DFT results

[HSE06] SrPt5 in No. 191, biaxial ε∥ = +1.2%, (10-10) plane: calculated band gap Eg = 0.00 eV
[DD-PBE0] K2LiAlH6 in No. 225: calculated band gap Eg = 4.63 eV